Calculated properties

Calculations on a Be atom occupying a Ga lattice site in beta-gallia (tetrahedrally coordinated Ga site, q = +1, without scattering by free carriers, orientation-averaged) with PBEsol (partly with r²SCAN force constants) + T-matrix and Boltzmann transport (remark: the same calculation in r2SCAN missed its lab check on dopants that give free carriers; the defect's scattering is probably a little low) yield a defect concentration nd that lowers κL by 10% at 300 K of 3.1e+19 per cm³ and a defect concentration nd that lowers κL by 50% at 300 K of 4.9e+20 per cm³.
With r²SCAN + T-matrix and Boltzmann transport, we obtain for a Mo atom occupying a Zn lattice site in B4 zinc(II) oxide (charge state +2, 2 unpaired electrons, free-carrier scattering neglected, directionally averaged) (remark: this method missed its lab check on dopants that give free carriers; the defect's scattering is probably a little low; leaves out scattering by the defect's spin or reorientation; rough, as an atom is too loosely held to be harmonic; its structure depends on the supercell's size) a defect concentration nd that lowers κL by 10% at 300 K of 7.2e+18 per cm³ and a defect concentration nd that lowers κL by 50% at 300 K of 1.3e+20 per cm³.